Calculated properties

At the PBEsol level, CrFe in Pm-3m, no. 221 (1/1 superlattice) shows a Young's modulus (Hill average) of 155.2 GPa and a Poisson's ratio (Hill average) of 0.398.